Computed values

According to HSE06 + spin-orbit coupling, CB electrons in Ba₂TiO₄ (I4/mmm) has a Seebeck coefficient at 900 K (doping 1e+18 per cm³) of -635 μV/K, a Seebeck coefficient at 900 K (doping 1e+19 per cm³) of -437 μV/K, a Seebeck coefficient at 900 K (doping 1e+20 per cm³) of -239 μV/K and a Seebeck coefficient at 900 K (doping 1e+21 per cm³) of -61 μV/K.

According to r2SCAN+U, InCrO₄ (Cmcm) has a rms displacement along one axis at 298 K (In) of 0.081 Å, a rms displacement along one axis at 298 K (Cr) of 0.076 Å and a rms displacement along one axis at 298 K (O) of 0.096 Å.

According to PBEsol, L12 CrPt₃ (Pm3̄m) has a plasma energy (carriers by spin, each) of 2.8 eV, a states at Fermi level (carriers by spin, each) of 0.66 per eV per atom, an electron phonon coupling lambda (carriers by spin, each) of 0.37 and a transport electron phonon coupling (carriers by spin, each) of 0.41.

According to HSE06 + spin-orbit coupling, AgBiOS (P4/nmm) has a undoped conductivity over relaxation time (a, 600 K) of 0.00016 ×10¹⁸ per Ω m s, a undoped conductivity over relaxation time (a, 900 K) of 0.011 ×10¹⁸ per Ω m s, a undoped conductivity over relaxation time (c, 600 K) of 7.5e-05 ×10¹⁸ per Ω m s and a undoped conductivity over relaxation time (c, 900 K) of 0.0043 ×10¹⁸ per Ω m s.

At the HSE06 + spin-orbit coupling level, holes in the valence band of BeSnAsP (Cc) shows a Seebeck coefficient at 600 K (doping 1e+18 per cm³) of 510 μV/K, a Seebeck coefficient at 600 K (doping 1e+19 per cm³) of 320 μV/K, a Seebeck coefficient at 600 K (doping 1e+20 per cm³) of 166 μV/K and a Seebeck coefficient at 600 K (doping 1e+21 per cm³) of 68 μV/K.

At the HSE06 + spin-orbit coupling level, CB electrons in Zn₂OSe (I4̄2d) shows a Seebeck coefficient at 300 K (doping 1e+18 per cm³) of -259 μV/K, a Seebeck coefficient at 300 K (doping 1e+19 per cm³) of -97 μV/K and a Seebeck coefficient at 300 K (doping 1e+20 per cm³) of -25 μV/K.

At the r²SCAN level, La(CN2)F (P21/m) shows a rms displacement along one axis at 0 K (La) of 0.034 Å, a rms displacement along one axis at 0 K (C) of 0.058 Å, a rms displacement along one axis at 0 K (N) of 0.065 Å and a rms displacement along one axis at 0 K (F) of 0.062 Å.

According to r2SCAN + spin-orbit coupling, PbSnTe₂ (R3m) (remark: The undoped crystal's own electrons and holes change the coefficient by 10 μV/K or more up to 10¹⁹ per cm³ at 300 K, up to 10²⁰ at 600 K and up to 10²⁰ at 900 K, and the second set's often at heavier doping and lower temperature too. Those values, of which some even have their sign reversed, hang on the gap, and on giving electrons and holes the same relaxation time. r2SCAN usually makes a gap too narrow. HSE06 gives these bands a gap of 0.16 eV) has a undoped conductivity over relaxation time (300 K) of 1.1 ×10¹⁸ per Ω m s, a undoped conductivity over relaxation time (600 K) of 4.7 ×10¹⁸ per Ω m s and a undoped conductivity over relaxation time (900 K) of 10 ×10¹⁸ per Ω m s.

At the r2SCAN+rVV10 level, Ba4SiP4 (P-43n) shows an isochoric specific heat at 298 K of 0.298 J/(g K).

According to r2SCAN+rVV10, Mg2CdZn2Se5 (Imm2) (at 300 K) has a median free path (heat carriers) of 100 nm, a median speed (heat carriers) of 2.1 km/s and a median lifetime (heat carriers) of 52 ps.

At the r²SCAN level, BaNd₂ZnS₅ (I4/mcm) (at T = 300 K) shows a cubic forces at classical thermal displacements percent of harmonic of 18, a four phonon percent of heat carrying phonons scattering of 8 and a tunnelling percent of conductivity of 19.

According to r²SCAN, melanothallite (Cu₂OCl₂) (at T = 300 K) has a median free path (heat carriers) of 19 nm, a median speed (heat carriers) of 2.3 km/s and a median lifetime (heat carriers) of 7.2 ps.

According to r2SCAN+U and HSE06, Mn₃CrO₆ (R3̄) has a highest polar longitudinal frequency of 712 cm-1.

At the r2SCAN+U and HSE06 level, Mg₂TaVO₆ (R3) shows an electronic permittivity of 4.14, an ionic permittivity of 16.8, a refractive index of 2.04, a birefringence of 0.016, a reflectance below the gap of 0.116 and an electronic polarisability of 12.9 Å³ per formula unit.

At the r2SCAN+rVV10 and PBEsol+U level, CrSbSe3 (Pnma) shows a highest polar longitudinal frequency of 282 cm-1.

According to HSE06, KH₇C₃O₃ (C2/m) has an electronic permittivity of 2.43, a refractive index of 1.56, a birefringence of 0.022, a reflectance below the gap of 0.048 and an electronic polarisability of 9.21 Å³ per formula unit.